C10F8 [P21/c] | DSH | calculated lowest direct bandgap 5.969 eV
Fe8Sn [I4/mmm, #139] | r2SCAN | D(E) averaged from about 0.2 eV below to about 0.2 eV above E_F 0.696 states/eV per atom | spin polarization near the Fermi level -53.15 % | maximum site-projected spin moment 2.673 μB
W2SnS5Te [Cm, #8] | r2SCAN+rVV10 | hole conductivity effective mass (directional harmonic mean) 0.601 m0
NbTiMoCo [P4mm, #99] | LDA (remark: doubtful: it includes the strain energy of another functional's geometry) | formation energy per atom -0.2 eV atom⁻¹
Pt3HgIn2 [P4/mmm, #123] | LDA | D(E) averaged from about 0.2 eV below to about 0.2 eV above E_F 0.451 states/eV per atom
defect chalcopyrite CdAl2Te4 [I-4, #82] | PET-MAD-S 1.6 (machine-learned potential) | average volume per atom 33 Å³/atom
Co7Al [Fm-3m, #225], -0.8% biaxial strain in the (001) plane | PBEsol | calculated E_gap 0.0 eV
HfN [P-62m, #189], -1.5% biaxial strain in the (0001) plane | r2SCAN | strain energy per atom 9.569 meV per atom | average in-plane stress (tensile positive) -8.054 GPa
Pb2Sn2HgS5 [Cm, #8] | r2SCAN | m_e* 0.31 m0
BaSr2MgSb2O [I4mm, #107] | TASK (remark: doubtful) | hole conductivity effective mass (directional harmonic mean) 0.530 m0
AgCrF5 [Immm], spins ferromagnetic | r2SCAN | total magnetic moment per atom 0.3 μB/atom
CaBiSeS [R3m] | PBEsol | average volume per atom 26 Å³/atom